Simulation summary

Formula; Symmetry; System; Functional; Remark; Defect formation enthalpy ΔH_f [eV]
Sn2GeSi; #156; neutral H interstitial (H_i), in-plane strain: -0.75% biaxial, plane: (0001), cell size: 36 atoms, μ_i = μ_i(pure element); PET-MAD-S 1.6 (machine-learned potential); -; 0.89
ScInAl2O6; R3; neutral In vacancy, 40-atom cell, from the pure elements; DFT (PBEsol); -; 7.63
Co3PdSi4; R3; neutral Pd-on-Si antisite (next to 6 Co, 1 Pd and 6 Si), 32-atom cell, from the pure elements; DFT (PBEsol); -; 0.67
Au4Al5Ga3; P-43m; neutral Ga-on-Au antisite, 24-atom cell, from the pure elements; r2SCAN+D3(BJ)-ATM; doubtful: it includes the strain energy of another functional's geometry; 1.21
Ba2SrTi3O9; P4mm; neutral Ba vacancy (site 2 of 2), 30-atom cell, from the pure elements; DFT (PBE); -; 8.52
W2MoSi6; Fmmm; neutral Mo-on-Si antisite (next to 3 Mo, 5 Si and 2 W), 27-atom cell, from the pure elements; PET-OMat-S (machine-learned potential); -; 2.63
Ga6PAs5; #156; neutral vacant As site (Va_As) (site 3 of 5), 36-atom cell, μ_i = μ_i(pure element); PBEsol+D3(BJ); -; 2.98
Si2CGe; P3m1; neutral Ge vacancy (site 2 of 3), 36-atom cell, from the pure elements; DFT (PBEsol); doubtful; -2.55